Simulation summary

NaTaOCl₄ (C2)
functional: r2SCAN+rVV10
formation energy: -2.09 eV/atom

Pb₄SeBr₆ (Cm)
functional: r2SCAN+rVV10
formation energy: -0.96 eV/atom

TeSeO₄ (P4̄)
functional: r2SCAN meta-GGA
formation energy: -0.88 eV/atom

YCu₃Te₃ (R3̄)
functional: r2SCAN+rVV10
formation energy: -0.60 eV/atom

KCa2YO4 (Cmmm)
functional: r2SCAN+rVV10
formation energy: -3.13 eV/atom

NaRaI₃ (Pnma)
functional: r2SCAN meta-GGA
formation energy: -1.82 eV/atom

pyroxene CaZnGe₂O₆
functional: HSE06 hybrid DFT
formation energy: -2.03 eV/atom

CdBrF (R-3m)
functional: r2SCAN+D4
formation energy: -1.77 eV/atom